Calculated properties

* additional Cl atom in a-Mo2C, averaged over structural models, half occupation of the deepest site at equilibrium with ideal-gas Cl2: PBEsol on rescaled r²SCAN geometries (remark: not checked against measurements; a site's energy may be too low, if the glass itself settled; a most stable site has a host atom moved to another place, and a lower one may have been missed; the glass itself settled at a site, which makes this unsure; a learned potential made the glass) log10 of the gas pressure in bar (25 °C) 31.1, log10 of the gas pressure in bar (100 °C) 26.8, log10 of the gas pressure in bar (400 °C) 19.1
* post-reaction complex for the gas-phase ligand metathesis Al(CH3)2Cl + SiH2I2 → Al(CH3)ClI + SiH2ICH3, singlet state: PW6B95-D3(BJ)//ωB97X-D3(BJ) (remark: not checked against measurements) enthalpy at 298 K relative to the separated reactants -122.5 kJ/mol
* amorphous ZrO2 on amorphous Al2O3, O atom (bonded to 1 Al at 1.82 Å and 2 Zr at 2.08 to 2.13 Å; 2.5 Å from the defect's centre; at the interface) at an O vacancy (charge 0; 1.8 Å into the amorphous ZrO2 from the interface) in a stack: r²SCAN ΔSCF on HSE06 geometries (remark: atoms' shifts narrowly missed their lab check; one small model of the interface) core-level O 1s binding-energy shift (relative to the same atom without the defect) 0.10 eV
* initially bare monoclinic HfO2(-111), after adding 10.7 HF per nm², one impact of a neutral 25 eV Ar atom, incident along the surface normal, aim point 0.1 Å from the topmost Hf, trajectory 1.08 Å from one F (1.5 Å above the top) and 1.79 Å from another F (0.9 Å above the top), T = 0 K: r²SCAN (remark: not checked against measurements; a longer run might end differently; one trajectory, not a mean) lasting energy change (of the relaxed slab and whatever left it, at rest, over the untouched slab and the free projectile) 2.67 eV